DFT results

Calculations on the hafnium selenide HfSe2 (P21/c, #14) (under biaxial strain of -2% in the (100) plane) with r2SCAN yield an E_strain of 9.529 meV atom⁻¹ and an average in-plane stress (σ_xx + σ_yy)/2 (tensile > 0) of -3.312 GPa.

With PBE, we obtain for the yttrium indium nitride YInN2 (P4/nmm, #129) (remark: without LO-TO splitting) a highest-frequency Γ mode without LO–TO splitting of 579 cm-1.

Calculations on Cs2SnBrClI4 (I4mm, #107) (under biaxial strain of +3% in the (001) plane) with r2SCAN yield a unit-cell parameter a of 8.479 Å, a lattice parameter c of 11.01 Å, a calculated density of 4.225 g/cm³, an average distance from each atom to its closest neighbor of 3.028 Å, a smallest first-neighbour distance of bromine of 2.641 Å and a distance from Br to its farthest first-shell neighbor of 2.641 Å.

Calculations on Sn6S5Se (P-3m1, #164) with PET-OMAD-S (machine-learned potential) yield a formation energy of -0.46 eV/atom.